Simulation summary

[r²SCAN] Pt-atom interstitial in amorphous SiCN:H film material with hydrogen concentration of 39 at.%, q = +2, average of the lowest-energy sites of the cells (remark: this method missed its lab check; the glass is a bond-switching model): separation of the platinum atom from its closest neighbor = 1.71 angstrom
[r²SCAN] silicon (Si) (space group Fd-3m), Pt interstitial at the Lomer dislocation, Burgers vector 1/2⟨110⟩, line along ⟨110⟩, glide plane (001), core structure: 5/7 ring, one defect per 15.4 Å of line (remark: the crystal between the cell's cores is strongly sheared): dNN(Pt) at the dislocation core, q = 0 = 2.38 angstrom, Löwdin Q(Pt), core site, charge state 0 = 0.30 e, distance of the lowest-energy site from the dislocation core centre, charge state 0 = 2.7 angstrom, percentage excess in Voronoi volume, in the pristine core, at its preferred site in charge state 0 = 12.8 %